Simulation summary

Formula; Symmetry; Case; Functional; Remark; Result
Os; P63/mmc; Hf on Os's site; RPBE on r²SCAN geometries; not checked against measurements; solution energy (against bulk Hf) -0.28 eV
dissociation of adsorbed Rh(cyclo[C(CH2)CHCHCHCH]) into Rh* and cyclo[C(CH2)CHCHCHCH]* on Rh(100); -; -; harmonic transition-state theory on optB88-vdW//rev-vdW-DF2; the same calculation in rev-vdW-DF2 missed its lab check on barriers; log10 of the backward rate constant in s⁻¹ (300 °C, per site at unit coverages) 5.7
amorphous indium zinc oxide with an atomic In:Zn ratio of 1:2; -; "O atom (bonded to 2 In and 2 Zn; 2.86 Å from the defect) at an O vacancy holding one H (charge -1; as H on metal; the missing O was bonded to 3 In and 1 Zn; nearest metals In at 2.2 Å, In at 2.2 Å, Zn at 2.3 Å, In at 2.3 Å and In at 3.1 Å)"; HSE06 on r²SCAN geometries; "such values missed their lab check; a learned potential made the glass; it may ionize in a larger cell; metals trap two of the electrons, and in HSE06 such forms are almost never as stable as charge +1"; quadrupole coupling C_Q of ¹⁷O -2.86 MHz
hydroxylated α-Al2O3(0001), with 15.3 bridging OH per nm²; -; band of the C-C stretch of CH bonded to two C and Ru (one mode per cell) at the reacting site after the step O-H* + RuCp2 → O-Ru(C5H5)* + CpH, 1.4 nm² cell; rev-vdW-DF2; the product may have lower forms; mean length of the stretching bonds 1.443 Å
low-cristobalite SiO2(101) carrying 4.9 single (Q³) SiOH groups per 100 Å²; -; "reaction O-ZrCl(OH)2* + H2O → O-Zr(OH)3* + HCl (co-reactant's ligand exchange; following O-H* + ZrCl4 → O-ZrCl3* + HCl and then O-ZrCl3* + H2O → O-ZrCl2(OH)* + HCl and then O-ZrCl2(OH)* + H2O → O-ZrCl(OH)2* + HCl; the grafted Zr is bonded to one O and one OH of the surface), in-plane supercell area of 1.63 nm²"; transition-state theory on RPBE//r²SCAN+rVV10; "r2SCAN+rVV10 missed its lab check on barriers; the products lie above the transition state; the saddle may be that of another motion"; "log10 of the rate constant of crossing the barrier in s⁻¹ (from the adsorbed state, 300 °C) 8.8; log10 of the rate constant of crossing the barrier in s⁻¹ (from the adsorbed state, 400 °C) 9.4"
one Cd atom on a free-standing octahedral (1T) SnS2 monolayer missing one S atom from the upper face and a nearest S atom from the lower face; -; adatom at its binding site; r²SCAN+rVV10; this method missed its lab check; distance from the sheet's mid-plane 1.81 Å
one C atom on free-standing graphene with a six-atom hole (one ring) whose 6 rim atoms each carry one H; -; -; r²SCAN+rVV10; not checked against measurements; further energy gain over its best ordinary site (at a site where it displaces an atom of the sheet, at coarser settings) 3.20 eV
amorphous indium zinc oxide with an atomic In:Zn ratio of 1:3; -; "O atom (of a hydroxyl; neighbours Zn at 1.97 Å (which has 4 O), Zn at 2.00 Å (4 O), Zn at 2.05 Å (4 O); H at 1.017 Å; 1.02 Å from the defect) at two interstitial H from a split H2 (charge 0; as one H on metal and a hydroxyl; the metals nearest to either H are Zn at 1.6 Å, Zn at 2.3 Å, Zn at 2.4 Å, Zn at 2.4 Å and Zn at 2.6 Å)"; LAK on r²SCAN geometries; "such values missed their lab check; a learned potential made the glass"; "quadrupole coupling C_Q of ¹⁷O -3.28 MHz; field-gradient asymmetry η 0.36"
vacancy on an O site with N incorporated, near the interface of SiO2 on Si(001) (structure model 3); -; 0.4 Å from interface 1 on the amorphous SiO2 side; HSE06; "one site in one model; one charge is only metastable; the defect moves or rebonds away from this site; its rebonding leaves an atom further out short of a bond; this method missed its lab check"; transition level above valence band of Si (0/-1) 1.39 eV
Ru(0001) (clean surface); -; "Cl atom (bonded to Si, and to Ru of the surface; one of 2 alike) of intact adsorbed SiMe2Cl2, adsorption density 0.99 nm⁻²"; PBEsol ΔSCF on r²SCAN+rVV10 geometries; "its lab check passed, but had no case like this; at best metastable, as a reacted form is lower"; core-level Cl 2p3/2 binding energy (from the Fermi level, calibrated to one measured line) 200.20 eV
gallium nitride (GaN); -; nearest-neighbor Al_Ga–Si_Ga pair, charge state +1; r2SCAN; such values missed their lab check, which had only other elements; "initial-state Ga 2p binding-energy shift from the perfect crystal (mean over 2 atoms 2.7 Å from the defect's centre) 0.54 eV; initial-state Ga 2p binding-energy shift from the perfect crystal (mean over 2 atoms 2.8 Å from the defect's centre) 0.54 eV; initial-state Ga 2p binding-energy shift from the perfect crystal (one atom 3.5 Å from the defect's centre) 0.51 eV; initial-state Ga 2p binding-energy shift from the perfect crystal (mean over 2 atoms 4.2 Å from the defect's centre) 0.28 eV"
tungsten carbide (W2C); P-31m, no. 162; interstitial magnesium (Mg_i) diffusion; r2SCAN; not checked against measurements; "migration barrier (within the (001) plane) 1.21 eV; migration barrier (in all three dimensions) 2.01 eV; solution energy at the highest saddle (against bulk Mg) 6.87 eV"
amorphous indium zinc oxide with an atomic In:Zn ratio of 2:1; -; O atom (bonded to 4 In at 2.14 to 2.22 Å), no defects, quench #4; r2SCAN; "such values missed their lab check; a learned potential made the glass"; "quadrupole coupling C_Q of ¹⁷O -1.46 MHz; field-gradient asymmetry η 0.57"
Al0.25Ga0.75N/Si3N4 heterostructure formed on the polar surfaces of Al0.25Ga0.75N; -; "Si atom (bonded to 3 N at 1.71 to 1.75 Å; 1.8 Å from the defect's centre; 1.6 Å into the amorphous Si3N4 from the interface at the metal face (0001) of Al0.25Ga0.75N) at an N vacancy (charge +1; 1.2 Å into the amorphous Si3N4 from the interface at the metal face (0001) of Al0.25Ga0.75N) in a stack"; HSE06 ΔSCF; "atoms' shifts narrowly missed their lab check; one small model of the interface; the frozen core made Si's shifts 12% too large in test molecules"; core-level Si 2p binding-energy shift (relative to the same atom without the defect) 0.58 eV
monoclinic Ga2O3; -; nearest-neighbor Li_Ga–Si_Ga pair, charge +1, spin 1, on the Ga site with 4 O at a mean 1.84 Å and the Ga site with 4 O at a mean 1.84 Å, about C1 symmetry, nucleus: Ga with 6 O at 1.91 to 2.09 Å, 2.0 Å from the atom with the most spin; PBEsol on HSE06 geometries; the isotropic part lacks core polarization; "isotropic ⁶⁹Ga hyperfine coupling a -41.8 MHz; axial ⁶⁹Ga hyperfine coupling b (A∥ = a + 2b) -0.25 MHz"
Si; -; nearest-neighbor Pt_Si–Li_i pair, M_tot = 0 μ_B at q = +1, M_tot = 1 μ_B at q = 0; HSE06; the spin is unsure; "mass-weighted displacement ΔQ between the charge states (+1/0) 1.50 amu^½ Å; largest displacement of an atom between the charge states (+1/0) 0.09 Å"
gaseous Ru(CO)(PF3); -; name: carbonyl(trifluorophosphine)ruthenium; binary-encounter-Bethe (BEB) theory on G0W0 levels//ωB97X-D3(BJ); "not checked against measurements; a ground state's spin is unsure"; "total electron-impact ionization cross section at 50 eV 14.6 Å²; total electron-impact ionization cross section at 70 eV 16.0 Å²; total electron-impact ionization cross section at 100 eV 16.2 Å²; total electron-impact ionization cross section at 200 eV 13.8 Å²; total electron-impact ionization cross section at 500 eV 8.65 Å²; total electron-impact ionization cross section at 1000 eV 5.39 Å²"
molecular O2 interstitial defect in amorphous GaZnO (Ga/Zn = 1/2); -; average over sites adjacent to voids; HSE06; "a learned potential made the glass; not checked against measurements; it may sooner change its charge at most sites; a lower hop is often missed; one hop doesn't show how mobile it is; the sites that gave a value needn't be typical"; lowest single-hop barrier (charge 0, O2 moves to another place) 1.53 eV
β-Si3N4(0001) with 6.0 Si–H bonds and 6.0 NH groups per nm²; -; recoil ejection of H from the surface, H recoil perpendicular to and away from the surface, site 0.37 Å below the outermost atom, 1 H–N surface bond, cell area 1.50 nm², 0 K; RPBE on r²SCAN geometries; not checked against measurements; frozen-atom removal energy (to take neutral H far away with every atom frozen) 4.59 eV
the reaction CH3NH* → CH3N* + H* on Si-terminated HfSi(210) (axes b < c < a); -; -; RPBE//rev-vdW-DF2; not checked against measurements; reaction energy (each species adsorbed separately) -0.42 eV
V_O near the Al2O3/GaAs(001) interface (Ga-terminated GaAs); -; 0.1 Å into the amorphous Al2O3 from interface 2, the lower cation-terminated (001) face of GaAs against Al2O3, at a site bonded to 1 Al + 2 Ga; r2SCAN; "one site in one model; a lower structure may be missing; the same calculation in HSE06 missed its lab check"; effective correlation energy U (charge +1) -0.88 eV
amorphous indium gallium oxide with an atomic In:Ga ratio of 1:5; -; O atom (bonded to 2 In and 1 Ga at 1.93 to 2.25 Å), no defects, quench #3; HSE06 on r²SCAN geometries; "such values missed their lab check; a learned potential made the glass"; quadrupole coupling C_Q of ¹⁷O -2.74 MHz
Al-V compound Al3V; I4/mmm, no. 139; chemical (antisite) disorder, D0₂₂, long-range order parameter S = 0.75 (S = 1 fully ordered, S = 0 random), ferromagnetic starting moments; PBEsol; -; "root-mean-square displacement of the atoms from their lattice sites 0.08 Å; largest principal strain against the perfect crystal at equal volume (in any cell, uncertain by up to 2 points) 2.5 %"
Ir-Al compound IrAl3; P63/mmc, no. 194; Na3As-type, uniaxial tension along [2-1-10], other stress components relaxed; r2SCAN; -; "true tensile stress (at 1% tensile strain) 1.25 GPa; true tensile stress (at 2.5% tensile strain) 3.50 GPa"